| formula | symmetry | case | theory | strain energy per atom [meV per atom] | σ_uniaxial (tensile > 0) [GPa] |
|---|---|---|---|---|---|
| Fe₆PtPd | Fm3̄m | uniaxial strain ε = +1.5% along [001] | GGA-PBEsol | 0.498 | 1.013 |